| Crystal | Space group | Method | Result |
|---|---|---|---|
| Cu2C3S3 | P-1 | r²SCAN | ρλ along the worst axis 135 ×10⁻¹⁶ Ω m² |
| Ba-Mg-In compound Ba2Mg5In3 | P-4m2 | r²SCAN | ρλ along the worst axis 35.0 ×10⁻¹⁶ Ω m² |
| Y5AgAu2 | I4/mcm | r²SCAN | ρλ along the worst axis 27.5 ×10⁻¹⁶ Ω m²; degree of spin polarization of the current -6 % |
| La4GeP2S | P2/m | r2SCAN+rVV10 | ρλ along the worst axis 116 ×10⁻¹⁶ Ω m² |
| Ti-Cu-In compound Ti2CuIn | I4/mmm | r²SCAN | ρλ along the worst axis 54.0 ×10⁻¹⁶ Ω m² |
| Sr-Rh-Ir compound Sr2Rh2Ir | Immm | r²SCAN | ρλ along the worst axis 224 ×10⁻¹⁶ Ω m² |
| Y-Sc-Au compound YSc2Au6 | C2/m | r²SCAN | ρλ along the worst axis 22.7 ×10⁻¹⁶ Ω m² |
| V6Mn5Ga | Immm | r²SCAN | ρλ along the worst axis 19.8 ×10⁻¹⁶ Ω m²; degree of spin polarization of the current -56 % |
| scandium gallium antimonide (Sc6GaSb2) | P-62m | r²SCAN | ρλ along the worst axis 61.7 ×10⁻¹⁶ Ω m²; degree of spin polarization of the current -18 % |
| Ta-Cr-Fe compound Ta2CrFe | Cmcm | r²SCAN | ρλ along the worst axis 19.4 ×10⁻¹⁶ Ω m²; degree of spin polarization of the current 1 % |
| NbIrP | P-62m | r²SCAN | ρλ along the worst axis 33.4 ×10⁻¹⁶ Ω m² |
| Ba-Ag-Ga compound BaAg2Ga | R-3m | r²SCAN | ρλ along the worst axis 77.7 ×10⁻¹⁶ Ω m² |
| Ta-Nb-Co compound Ta6NbCo6 | R-3m | r²SCAN | ρλ along the worst axis 19.1 ×10⁻¹⁶ Ω m²; degree of spin polarization of the current -5 % |
| NiRh5Pt4 | P4/mmm | r²SCAN | ρλ along the worst axis 9.30 ×10⁻¹⁶ Ω m²; degree of spin polarization of the current 6 % |
| Co-Zn-Sn compound CoZnSn | Cmcm | r²SCAN | ρλ along the worst axis 59.9 ×10⁻¹⁶ Ω m² |
| Mn-Ni-Al compound MnNi9Al2 | P4/mmm | r²SCAN | ρλ along the worst axis 14.4 ×10⁻¹⁶ Ω m²; degree of spin polarization of the current 41 % |
| nickel cobalt palladium telluride (NiCo2PdTe6) | R3 | r²SCAN | ρλ along the worst axis 24.7 ×10⁻¹⁶ Ω m²; degree of spin polarization of the current 52 % |
| Rh-Zn-Ga compound RhZnGa | C2/m | r²SCAN | ρλ along the worst axis 17.1 ×10⁻¹⁶ Ω m² |
| ZrTaFe | Imma | r²SCAN | ρλ along the worst axis 37.3 ×10⁻¹⁶ Ω m² |
| Yb3Pd4 | R-3 | r²SCAN | ρλ along the worst axis 24.0 ×10⁻¹⁶ Ω m²; degree of spin polarization of the current 74 % |
| hafnium tantalum nitride (HfTa2N) | P4/nmm | r²SCAN | ρλ along the worst axis 15.4 ×10⁻¹⁶ Ω m² |
| yttrium gallium germanide (Y2Ga2Ge) | C2/m | r²SCAN | ρλ along the worst axis 28.5 ×10⁻¹⁶ Ω m² |
| Sc3O2Se2 | C2/m | r²SCAN | ρλ along the worst axis 50.5 ×10⁻¹⁶ Ω m² |
| magnesium platinum arsenide (Mg2Pt8As) | P4/mmm | r²SCAN | ρλ along the worst axis 12.8 ×10⁻¹⁶ Ω m² |
| Ti5TaCo6 | Cmmm | r²SCAN | ρλ along the worst axis 12.0 ×10⁻¹⁶ Ω m²; degree of spin polarization of the current 40 % |
| Ti-Sn-Bi compound Ti8SnBi2 | C2/m | r²SCAN | ρλ along the worst axis 126 ×10⁻¹⁶ Ω m² |
| Cu7Se2S2 | Cmmm | r²SCAN | ρλ along the worst axis 31.6 ×10⁻¹⁶ Ω m² |
| Ti5Si2As | I4/mcm | r²SCAN | ρλ along the worst axis 17.0 ×10⁻¹⁶ Ω m² |
| Ba6As2IBr3 | C2/m | r2SCAN+rVV10 | ρλ along the worst axis 41.3 ×10⁻¹⁶ Ω m² |
| La5Sn2P2 | Cmce | r2SCAN+rVV10 | ρλ along the worst axis 46.5 ×10⁻¹⁶ Ω m² |
| zirconium gold germanide (Zr3Au4Ge4) | Pm | r²SCAN | ρλ along the worst axis 141 ×10⁻¹⁶ Ω m² |
| lanthanum indium silicide (La4InSi) | P21/m | r²SCAN | ρλ along the worst axis 44.8 ×10⁻¹⁶ Ω m²; degree of spin polarization of the current 2 % |